rev-vdW-DF2 run on α-cristobalite SiO2(101) with 4.9 single silanols per nm², band of the rock of CH3 bonded to C (mixed with the skeletal bend at N bonded to two C and Hf; the 7th highest in wavenumber of 7 such; one mode per cell) at the reacting site after the step O-H* + Hf(NEt2)4 → O-Hf(NEt2)3* + HNEt2, 1.6 nm² cell (remark: such values missed their lab check in r2SCAN+rVV10; the product may have lower forms; less sure, as it couples to atoms that were held) finished: harmonic frequency = 362 1/cm